r2SCAN run on Zn5MgSe6 (R32) finished: crystal density = 4.882 g/cc, average nearest-neighbor distance = 2.420 Å, lattice parameter a = 7.268 Å, unit-cell parameter c = 18.40 Å, mean Zn-site bond distance (CN = 5) = 2.695 Å
r2SCAN run on TiTaO4 (C2/m) finished: crystal density = 6.231 g/cc, average nearest-neighbor distance = 1.912 Å, lattice parameter a = 12.69 Å, lattice constant b = 3.844 Å, unit-cell parameter c = 6.743 Å, angle between the a and c axes of the conventional cell = 108.3 deg
HSE06+D3 run on C16H11IS (P1) finished: crystal density = 1.752 g/cc, average nearest-neighbor distance = 1.202 Å, lattice parameter a = 4.121 Å, lattice constant b = 7.434 Å, unit-cell parameter c = 11.51 Å, average distance from the S site to its first coordination shell = 1.633 Å
PBEsol run on Rb4K8SbAsBi2 (Imm2), pressurized to 4 GPa finished: crystal density = 3.819 g/cc, average nearest-neighbor distance = 3.255 Å, shortest As–neighbor distance in the first coordination shell = 3.195 Å, first-shell As bond distance (max.) = 3.245 Å, volume change = -21.85 %
PBEsol run on Na2H4BO4Cl (P4/nmm) finished: crystal density = 2.136 g/cc, average nearest-neighbor distance = 1.368 Å, lattice parameter a = 7.220 Å, unit-cell parameter c = 4.779 Å, mean B-site bond distance (CN = 4) = 1.486 Å [observed: density 2.07 g/cm³ (teepleite), a = 7.26, c = 4.85 Å (teepleite)]
PBEsol run on V3N (P-6m2) finished: crystal density = 6.242 g/cc, average nearest-neighbor distance = 2.180 Å, lattice parameter a = 2.671 Å, unit-cell parameter c = 7.183 Å, average distance from the V site to its first coordination shell = 2.483 Å [observed: V3N (hexagonal): density 5.98 g/cm³]
PBEsol run on MgAgCaSr (Cm) finished: crystal density = 3.499 g/cc, average nearest-neighbor distance = 3.035 Å, lattice parameter a = 13.07 Å, lattice constant b = 9.327 Å, unit-cell parameter c = 8.627 Å, angle between the a and c axes of the conventional cell = 110.3 deg
PBEsol run on ZnCd2MgS4 (P-42m) finished: crystal density = 4.043 g/cc, average nearest-neighbor distance = 2.398 Å, lattice parameter a = 5.669 Å, unit-cell parameter c = 5.658 Å, mean S-site bond distance (CN = 4) = 2.455 Å
r2SCAN run on Mg4GaPb (Imma) finished: crystal density = 4.247 g/cc, average nearest-neighbor distance = 2.804 Å, lattice parameter a = 9.394 Å, lattice constant b = 13.24 Å, unit-cell parameter c = 9.409 Å
PBEsol run on CdAuY4 (P4/mmm) finished: crystal density = 6.989 g/cc, average nearest-neighbor distance = 3.125 Å, lattice parameter a = 3.597 Å, unit-cell parameter c = 12.21 Å, mean Cd-site bond distance (CN = 8) = 3.192 Å
r2SCAN run on PbBa2S3 (P-3m1) finished: crystal density = 5.180 g/cc, average nearest-neighbor distance = 3.118 Å, lattice parameter a = 4.448 Å, unit-cell parameter c = 10.81 Å, mean Pb-site bond distance (CN = 6) = 3.066 Å
r²SCAN+rVV10 run on Ni2VS6 (C2/m) finished: crystal density = 3.822 g/cc, average nearest-neighbor distance = 2.266 Å, lattice parameter a = 11.27 Å, lattice constant b = 3.295 Å, unit-cell parameter c = 9.445 Å, angle between the a and c axes of the conventional cell = 116.7 deg